Simulation summary

zinc germanium dinitride (ZnGeN₂) (P3m1), (11-20) face, 9.6 Å thick film by DFT-PBEsol → electron affinity 5.17 eV
α-lithium aluminium oxide (R-3m), Zn substitutional on Li (Zn_Li), 1-in-16 replacement by MACE-MPA-0 (machine-learned potential) → substitution energy 3.20 eV
PbF2 (Fm-3m), (111) surface, 13.8 Å film by DFT-PBE → electron affinity 2.34 eV
Nb₂TiN₃ (Cmcm) by DFT-PBEsol → bulk modulus 325 GPa